Calculated properties

With r2SCAN meta-GGA, we obtain for an O vacancy with one H 4.1 Å away (charge 0; as H on metal; the missing O was bonded to 1 In and 2 Ga; the metals nearest to the vacant site are In at 1.7 Å, Ga at 2.3 Å, Zn at 2.3 Å, Zn at 3.8 Å and Ga at 3.8 Å) in amorphous InGaZnO4 of low density (4.75 g/cm³) (remark: not checked against measurements; a learned potential made the glass; this form is never the stable one in HSE06) a standard deviation of the whole ESR pattern from In, Ga and H hyperfine splittings of 556.9 mT, a standard deviation of the whole ESR pattern from In, Ga and H hyperfine splittings (without the nucleus that adds most) of 6.2 mT and a participation ratio of the spin (as a share of a cell of about 170 atoms) of 0.029.

With DFT (PBEsol), we obtain for F solute at the Σ19 (116)/[1-10] symmetrical tilt grain boundary of bcc W (one solute atom per 0.62 nm²) (remark: the same calculation in r2SCAN missed its lab check) a segregation energy from a substitutional site in bulk W (negative if bound) (most stable site) of -3.75 eV.

With PW6B95-D3(BJ)//ωB97X-D3(BJ), we obtain for the vapor-phase ligand metathesis of SnCl2 with GeH4 giving SnHCl and GeH3Cl (remark: not checked against measurements) an activation enthalpy at 298 K (from separated reactants, singlet path) of 86.7 kJ/mol.

With LAK ΔSCF on r2SCAN geometries, we obtain for an N atom (bonded to 5 Ti at 2.01 to 2.17 Å and 1 La at 2.37 Å; bonded to the added La; 1.2 Å into the electrode from the electrode's outer plane that the polarization points towards) at La on Ti's site (0.3 Å outside the electrode's outer plane that the polarization points towards) in a stack of TiN(111)–orthorhombic Hf0.5Zr0.5O2–TiN(111) sandwich structure with its oxygen content raised by 5.6 atoms/nm² (remark: atoms' shifts narrowly missed their lab check; one small model of the interface; the oxide has a head-to-head domain wall) a core-level N 1s binding-energy shift (relative to the same atom without the defect) of -0.63 eV.

Calculations on germanium substituting for zirconium (GeZr) in ZrSiO4 (zirconium(IV) silicate) (I41/amd) with HSE06 hybrid DFT (remark: the host's gap may be too narrow) yield a transition level above valence band (0/-2) of 3.76 eV and a transition level below conduction band (0/-2) of 2.70 eV.

With r2SCAN ΔSCF, we obtain for an O atom (bonded to 3 Hf at 2.01 to 2.15 Å; 2.7 Å from the defect's centre; 4.3 Å into the monoclinic HfO2(010) from the electrode's outer plane) at N on O's site (2.1 Å into the monoclinic HfO2(010) from the electrode's outer plane) in a stack of monoclinic HfO2(010) between TiN(001) electrodes with 3.7 more O per nm² (remark: atoms' shifts narrowly missed their lab check; one small model of the interface; the shift's zero is unsure by a few tenths of an eV) a core-level O 1s binding-energy shift (relative to the mean line 3 to 5.5 Å from the metal in the monoclinic HfO2(010) without the defect) of -0.42 eV.

Calculations on an added carbon atom in amorphous MoN (mean over cells, without zero-point energy) with PBEsol on rescaled r2SCAN geometries (remark: not checked against measurements; a most stable site has a host atom moved to another place, and a lower one may have been missed; the glass itself settled at a saddle, which makes this unsure; leaves out a cell with no converged saddle; for H in metallic glasses such barriers are mostly above the measured ones; a learned potential made the glass) yield an activation energy of diffusion of 3.05 eV.

Calculations on a Zr atom (bonded to 5 O at 1.88 to 2.31 Å; 4.2 Å from the defect's centre; 2.0 Å into the amorphous Hf0.5Zr0.5O2 from the interface) at an O vacancy (charge +2; 5.6 Å into the amorphous Hf0.5Zr0.5O2 from the interface) in a stack of a-Hf0.5Zr0.5O2/a-SiO2 stack with HSE06 ΔSCF (remark: atoms' shifts narrowly missed their lab check; one small model of the interface; includes a wider rearrangement of the stack) yield a core-level Zr 3d binding-energy shift (relative to the same atom without the defect) of 0.21 eV.